Cs3RbCl4 in Cmmm; HSE06@PBE; theoretical band-gap energy: 6.21 eV
WMoO4 in P-42_1m; PBEsol; crystallographic density D_x: 8.620 g cm⁻³; nearest-neighbor distance averaged over all atoms: 1.980 Å; cell length a: 4.917 Å; cell length c: 5.478 Å; average distance from the Mo site to its 6 nearest neighbors: 2.043 Å
HfZrN2 in R-3m, -2.25% biaxial strain parallel to (0001), zero out-of-plane strain; PBEsol; electronic density of states near the Fermi level (within about 0.2 eV): 0.290 states/eV per atom; mean magnitude of the group velocity on the Fermi surface: 8.823 10⁵ m/s; E_strain: 25.23 meV/atom; direction-averaged in-plane stress σ_ip (positive for tension): -16.13 GPa
Ag3Cu2NiSn2 in Pmm2, ε_biax = -0.75% in the (001) plane; LDA; volume: 15.4 Å³/atom
Cu2OS in P-6m2, under 10 GPa pressure; PET-OMat-S (machine-learned potential); volume: 11.2 Å³/atom
HgZnCl4, freestanding sheet; LAK; E_vac − E_VBM: 7.87 eV
TiMoN in Imma, +1% strain along [010], no Poisson relaxation; PBEsol; electronic density of states near the Fermi level (within about 0.2 eV): 0.607 states/eV per atom; E_strain: 1.758 meV/atom; uniaxial stress σ (positive in tension): 4.883 GPa
In2Ga4AlP7 in Imm2; PBE; hole effective mass (harmonic mean over directions): 0.245 m_e
GeSi3O8 in Pmmm, ε_biax = +1.6% in the (001) plane; GLLB-SC; hole effective mass (harmonic mean over directions): 1.572 m_e
AgLiTa2O6 in R3, cell parameters taken from NaLiTa2O6; optB88-vdW; conduction-band effective mass: 0.87 m_e
Cu6SeS5 in Cm; PBEsol; volume: 16.7 Å³/atom
In2Al2SbAs3 in Pm; LDA; lowest Γ-point phonon frequency excluding acoustic modes (imaginary reported as negative): 51.96 cm⁻¹
TaVSe5 in I4mm, under 3 GPa pressure; PBE; volume: 35.0 Å³/atom
Ti3WGe8 in Amm2; LDA (remark: doubtful: it includes the strain energy of another functional's geometry); ΔE_f: -0.17 eV atom⁻¹
GeSiO4 in Cc; rigid-ion Morse (force field); volume: 15.1 Å³/atom
HfTiGe2 in Pmma, -0.75% biaxial strain in the (001) plane; PBE; distance from hafnium to the furthest atom in its first coordination sphere: 2.682 Å; lattice strain perpendicular to the (001) planes: 0.750 %